Computed values

Formula  System  Functional  Shortest bond length from Ta to the ligand's carboxyl O [Å]  Longest bond length from Ta to the ligand's carboxyl O [Å]  Shortest bond length from Ta to hydroxide [Å]  Longest bond length from Ta to hydroxide [Å]  Bond length from Ta to water [Å]
aqueous [Ta(C4H2O4)(OH)3(H2O)]  octahedral, singlet, ligand bound by 2 carboxyl O; ligand, in any protonation state: maleate  B3LYP-D4/C-PCM with no outer waters  2.023  2.040  1.905  1.916  2.284